DFT results

tetragonal GeHfO8TiZr in I-4 / BLYP / mean electron mass 2.76 m_e